First-principles data

LDA gives a neutral Ti-on-Ir antisite defect in Ti3Ir2CuGaAl2 [No. 38] (27-atom simulation cell, with respect to the elemental phases) (remark: doubtful: it includes the strain energy of another functional's geometry) a formation energy E_f of 2.4 eV.
PET-OMat-S (machine-learned potential) predicts that a neutral Ca interstitial in CaScIn6 [P4/mmm] (32-atom cell, from the pure elements) has a formation energy E_f of 1.7 eV.
r2SCAN predicts that a neutral Pd vacancy in TiNbPdZn [No. 99] (32-atom simulation cell, with respect to the elemental phases) has a formation energy E_f of 2.3 eV.
r2SCAN+D3(BJ)-ATM predicts that a neutral Al-on-Ga antisite defect (site 5 of 6) in ordered In0.125Ga0.75Al0.125P [No. 1] (32-atom simulation cell, with respect to the elemental phases) has a formation energy E_f of -0.1 eV.
PET-OMat-S (machine-learned potential) predicts that a neutral Fe-on-Au antisite defect in Hf5Fe2Au [No. 140] (32-atom simulation cell, with respect to the elemental phases) has a formation energy E_f of 1.3 eV.
SevenNet-0 (machine-learned potential) predicts that a neutral Pd vacancy (next to 10 Pd and 2 Zn) in Pd5Zn [P-62m] (36-atom cell, Pd-rich) has a formation energy E_f of 1.0 eV.
SCAN+rVV10 gives a neutral P vacancy (site 6 of 6) in GaB2P3 [No. 156] (48-atom simulation cell, with respect to the elemental phases) (remark: doubtful: it includes the strain energy of another functional's geometry) a formation energy E_f of 4.9 eV.
r2SCAN predicts that a neutral Ti vacancy in HfTiP [No. 157] (27-atom simulation cell, with respect to the elemental phases) has a formation energy E_f of 1.5 eV.
optPBE-vdW gives a neutral Sb vacancy (site 3 of 6) in ordered Ga0.5Al0.5As0.25Sb0.75 [No. 8] (48-atom simulation cell, with respect to the elemental phases) (remark: doubtful: it includes the strain energy of another functional's geometry) a formation energy E_f of 2.0 eV.
r2SCAN+D3(BJ) gives a neutral S vacancy in AgAsS [No. 62] (48-atom simulation cell, with respect to the elemental phases) a formation energy E_f of 1.0 eV.
optB88-vdW predicts that a neutral Pt vacancy in PtCuAl2 [No. 225] (32-atom simulation cell, with respect to the elemental phases) has a formation energy E_f of 2.7 eV.
r2SCAN+SOC gives a neutral Cu vacancy in Hf3Cu2Zn3 [No. 189] (24-atom simulation cell, with respect to the elemental phases) (remark: doubtful: it includes the strain energy of another functional's geometry) a formation energy E_f of 1.0 eV.
PET-OMat-S (machine-learned potential) predicts that a neutral Sc vacancy (next to 6 Ga, 2 In and 6 Sc) in Sc6InGa5 [No. 71] (24-atom simulation cell, with respect to the elemental phases) has a formation energy E_f of 1.0 eV.
PET-OMat-S (machine-learned potential) predicts that a neutral Fe vacancy (site 2 of 3) in Fe5Al2 [No. 166] (supercell of 28 atoms, under iron-rich conditions) has a formation energy E_f of 1.7 eV.
r2SCAN gives a neutral Ba vacancy in Ba2AgAuAs2 [P-6m2] (24-atom cell, from the pure elements) (remark: doubtful) a formation energy E_f of 4.3 eV.
PBEsol gives a neutral Sb self-interstitial in RbSbTe2 [No. 160] (28-atom simulation cell, with respect to the elemental phases) a formation energy E_f of 2.0 eV.